DFT results

Q: What does PBEsol ΔSCF on r2SCAN+rVV10 geometries give for an N atom (in C8H24N4Ta; bonded to 2 C and Ta, and to Ru of the surface; N-C 1.46 to 1.47 Å, N-Ta 2.08 Å, N-surface Ru 2.25 Å) of reacted Ta(NMe2)5 (split into C8H24N4Ta (on Ru) and C2H6N (on Ru)) on Ru(0001) (clean surface) (0.99 nm⁻² coverage) (remark: its lab check passed, but had no case like this; other products may be lower)?
A: The N 1s core-level binding energy relative to E_F (calibrated against one experimental peak) is 399.09 eV.

Task: estimate the PBEsol ΔSCF on r2SCAN+rVV10 geometries result for an N atom (bonded to 2 C and Mo; 3.1 Å above the adsorbate-free surface's top heavy atom; one of 2 alike) of intact adsorbed Mo(NMe2)4 on amorphous Si3N4 with 4.3 NH2 and 4.3 NH per nm² (coverage 0.86 per nm²) (remark: its lab check passed, but had no case like this; one small patch, and a learned potential made the glass; the surface is metastable, as it has a lower form; partly dissociated, with a bond stretched by over 18%; a bond of the surface opens).
Answer: N 1s core ionization energy (relative to the vacuum level of the surface with no adsorbate, calibrated using one experimental peak) 403.14 eV and E_B(N 1s) − E_B(substrate N 1s) 1.98 eV

Q: What does PBEsol ΔSCF on r2SCAN+rVV10 geometries give for an N atom (in C8H25N4Sn; bonded to H, 2 C and Sn; donating an H bond to O) of reacted Sn(NMe2)4 (turned into C8H25N4Sn (with H from the slab, on Hf and O)) on hydroxylated m-HfO2(-111) slab with 2.3 singly coordinated and 2.3 bridge-bonded OH groups per nm² of surface (0.76 nm⁻² coverage) (remark: its lab check passed, but had no case like this; other products may be lower)?
A: The N 1s core ionization energy (relative to the vacuum level of the surface with no adsorbate, calibrated using one experimental peak) is 404.78 eV.

Q: What does r2SCAN ΔSCF on r2SCAN+rVV10 geometries give for an N atom (in C6H6N; bonded to H and C, and to Si of the surface) of the adsorbed product of the step OH* + aniline → NHPh* + H2O on amorphous SiO2 surface with OH at an areal density of 4.1 nm⁻² (0.69 nm⁻² coverage) (remark: its lab check passed, but had no case like this; one small patch, and a learned potential made the glass; the surface is metastable, as it has a lower form; the product may have lower forms)?
A: The N 1s core ionization energy (relative to the vacuum level of the surface with no adsorbate, calibrated using one experimental peak) is 404.59 eV.

Task: estimate the PBEsol ΔSCF on r2SCAN+rVV10 geometries result for a surface N atom (bonded to 3 Al, and to Mo of the adsorbate; 0.1 Å above the adsorbate-free surface's top heavy atom) beside intact adsorbed MoO2Cl2 on clean AlN(10-10) slab (1.08 nm⁻² coverage) (remark: its lab check passed, but had no case like this; partly dissociated, with a bond stretched by over 18%; at best metastable, as a reacted form is lower).
Answer: N 1s core ionization energy (relative to the vacuum level of the surface with no adsorbate, calibrated using one experimental peak) 402.41 eV and E_B(N 1s) − E_B(substrate N 1s) 1.05 eV

Task: estimate the r2SCAN ΔSCF on r2SCAN+rVV10 geometries result for an N atom (in C12H33HfN4; bonded to H, 2 C and Hf; donating an H bond to O) of reacted Hf(NEtMe)4 (turned into C12H33HfN4 (with H from the slab, on O)) on amorphous Al2O3 with 7.2 OH per nm² (coverage 0.45 per nm²) (remark: its lab check passed, but had no case like this; one small patch, and a learned potential made the glass; the surface is metastable, as it has a lower form; other products may be lower).
Answer: N 1s core ionization energy (relative to the vacuum level of the surface with no adsorbate, calibrated using one experimental peak) 404.72 eV